Calculated properties

At the HISS+SOC level, In2Ag3La [Cmmm, no. 65] shows a calculated energy gap of 0.00 eV.

At the DFT-HSE06 level, AlSc2N3 [I4/mmm, no. 139] (+2% biaxial strain in the (001) plane) shows a calculated energy gap of 1.33 eV.